tetragonal CsInSe2 (space group I-4m2, No. 119), cell parameters taken from CsInTe2 / WC (remark: without LO-TO splitting) / highest zone-center phonon 189 cm-1
rhombohedral MgInAlO4 (space group R3m, No. 160), uniaxial ε_[0001] = +2%, ε⊥ = 0 / HSE06+BSE / refractive index at 589 nm with excitons 1.909